Calculated properties

At the r2SCAN+rVV10 level, the reaction Se-Se + HBr → Se-Br + H-Se of one molecule with one Se-Se bond in amorphous phase of GeSe₂ (at one 2.35 Å bond picked as typical, with the attacked Se bonded to 1 Se and 1 Ge, and the leaving Se to 1 Se and 1 Ge at an angle of 91° to the bond, before the molecule comes) (remark: a learned potential made the glass) shows a Bader charge of the attacked Se of -0.24 e and a Bader charge of the leaving Se of -0.24 e.
At the r2SCAN+rVV10 level, the reaction Se-Se + H2 → Se-H + H-Se of one molecule with one Se-Se bond in amorphous As2Se3 (at one 2.37 Å bond picked for a low transition state, with the attacked Se bonded to 1 Se and 1 As, and the leaving Se to 1 Se and 1 As at an angle of 86° to the bond, in the product) (remark: a learned potential made the glass) shows a Bader charge of the attacked Se of -0.13 e, a Bader charge of the leaving Se of -0.10 e, a Bader charge of the molecule's attacking H of -0.03 e and a Bader charge of the transferred H of -0.03 e.